Formula & Case & Functional & Remark & Solute energy at the fracture surface, left in place after cleavage, relative to substitutional solution in bulk Mo (negative = segregates) [eV] \\
\hline
Ar at the bcc Mo Σ13 (431)[-111] symmetric tilt boundary & one solute atom per 1.01 nm² & DFT-r2SCAN & not checked against measurements & -7.19 \\